ordered In0.25Al0.75P (No. 215), Mo interstitial defect (Mo_i), atomically ordered alloy | DD-RSH-CAM (remark: a lower state may be missing; this method missed its lab check on levels) | no-phonon line energy for hole trapping by the defect in charge state 0: 1.39 eV | Franck-Condon shift d_FC for capture of a hole by a center of charge 0: 0.17 eV | avg. phonon energy (h⁺ capture at q = 0): 42 meV | Huang–Rhys factor (lower bound) for hole capture in the 0 charge state: 4.2 | classical barrier for nonradiative hole capture in charge state 0: 2.13 eV | vertical emission energy for radiative hole capture by the 0 state: 1.22 eV
ordered AlSb0.75As0.25 (No. 215), Ta incorporated on the Al sublattice (Ta_Al), atomically ordered alloy | DD-RSH-CAM | zero-phonon transition energy for electron capture by the q = +1 defect: 1.03 eV | E_rel (e⁻ capture at q = +1): 0.08 eV | PL band maximum ħω_max for radiative capture of a CBM electron in charge state +1: 0.95 eV | emission linewidth at 300 K for electron capture by the +1 charge state: 0.16 eV
Al3N4Y (No. 8), Be incorporated on the Al sublattice (Be_Al), ordered alloy, Wyckoff position 2a, coordinated by 4 N at an average distance of 1.92 Å | DD-RSH-CAM (remark: this method missed its lab check on levels) | zero-phonon transition energy for electron capture by the q = 0 defect: 2.38 eV | E_rel (e⁻ capture at q = 0): 0.89 eV | mean phonon energy ħω for electron capture at q = 0: 64 meV | lower limit on the Huang–Rhys factor for electron capture by a center of charge 0: 13.9 | classical electron capture barrier for charge state 0: 0.62 eV | PL band maximum ħω_max for radiative capture of a CBM electron in charge state 0: 1.49 eV
ordered GeSe0.25S0.75 (No. 2), Al incorporated on the Ge sublattice (Al_Ge), ordered alloy, Wyckoff position 2i, coordinated by 3 S at an average distance of 2.44 Å | r2SCAN+rVV10 with HSE06 band edges (remark: a charge may not be stable; this method missed its lab check on levels) | no-phonon line energy for hole trapping by the defect in charge state -1: 0.84 eV | Franck-Condon shift d_FC for capture of a hole by a center of charge -1: 0.41 eV | classical barrier for nonradiative hole capture in charge state -1: 0.11 eV
FeSi-type RuSi (P213), interstitial Mn | r2SCAN with HSE06 band edges (remark: an unsure finite-size correction; a lower state may be missing; a charge may not be stable; this method missed its lab check on levels) | no-phonon line energy for hole trapping by the defect in charge state -1: 0.55 eV
Si2CN4 (Aea2), Mn on Si's site | hybrid DFT (HSE06) (remark: this method missed its lab check on levels) | no-phonon line energy for hole trapping by the defect in charge state -2: 3.03 eV | Franck-Condon shift d_FC for capture of a hole by a center of charge -2: 0.93 eV | avg. phonon energy (h⁺ capture at q = -2): 93 meV | classical barrier for nonradiative hole capture in charge state -2: 1.19 eV | vertical emission energy for radiative hole capture by the -2 state: 2.10 eV | emission FWHM at 300 K for hole capture in charge state -2: 0.71 eV
inverse spinel O4SnZn2 (No. 91), B incorporated on the Sn sublattice (B_Sn) | r2SCAN with HSE06 band edges + a polaron self-interaction correction (remark: this method missed its lab check on levels) | zero-phonon transition energy for electron capture by the q = 0 defect: 1.82 eV | E_rel (e⁻ capture at q = 0): 0.85 eV | mean phonon energy ħω for electron capture at q = 0: 52 meV | lower limit on the Huang–Rhys factor for electron capture by a center of charge 0: 16.4 | classical electron capture barrier for charge state 0: 0.27 eV | emission linewidth at 300 K for electron capture by the 0 charge state: 0.57 eV
InAl3As4 (P-43m), Li on Al's site, an ordered alloy | hybrid DFT (HSE06) (remark: may be too deep; not converged with the cell's size) | zero-phonon transition energy for electron capture by the q = -1 defect: 1.55 eV | E_rel (e⁻ capture at q = -1): 0.32 eV | mean phonon energy ħω for electron capture at q = -1: 30 meV | lower limit on the Huang–Rhys factor for electron capture by a center of charge -1: 10.5 | classical electron capture barrier for charge state -1: 1.18 eV | PL band maximum ħω_max for radiative capture of a CBM electron in charge state -1: 1.23 eV